First-principles data

- K2EuWO4(PO4) (Ibca): r2SCAN meta-GGA P–O nearest-neighbor distance 1.53 Å, W–O nearest-neighbor distance 1.77 Å, Eu–O nearest-neighbor distance 2.34 Å, K–O nearest-neighbor distance 2.68 Å
- InMoNb6 (Pm-3): r2SCAN meta-GGA shortest Nb–Nb distance 2.53 Å, Nb–Mo nearest-neighbor distance 2.91 Å, Nb–In nearest-neighbor distance 2.96 Å
- PuSrLi2Cl8 (P-1): r²SCAN+U Li–Cl nearest-neighbor distance 2.36 Å, Pu–Cl nearest-neighbor distance 2.57 Å, Sr–Cl nearest-neighbor distance 2.82 Å
- Ga6TcGd2 (Fm-3m): r2SCAN meta-GGA Tc–Ga nearest-neighbor distance 2.51 Å, Gd–Ga nearest-neighbor distance 3.12 Å